When monoclinic TaScO<sub>4</sub> (space group P2<sub>1</sub>/c) (-3.6% isotropic strain within the (001) plane) is calculated with PET-OMat-S (machine-learned potential), the energy relative to the unstrained cell is 28.43 meV/atom and the mean in-plane stress, positive in tension is -10.27 GPa. When trigonal Ga<sub>4</sub>TeSe<sub>2</sub>S (space group P3m1) (-3% isotropic strain within the (0001) plane) is calculated with LDA, the energy relative to the unstrained cell is 16.43 meV/atom and the mean in-plane stress, positive in tension is -3.800 GPa. When fcc Ti (-1.5% isotropic strain within the (110) plane) is calculated with EAM (force field), the energy relative to the unstrained cell is 4.732 meV/atom and the mean in-plane stress, positive in tension is -2.763 GPa. We ran PET-MAD-S 1.6 (machine-learned potential) on SnSi5 (space group P3m1) (-0.5% biaxial strain in the (0001) plane) and found that its energy relative to the unstrained cell is 0.586 meV/atom and its mean in-plane stress, positive in tension is -0.844 GPa.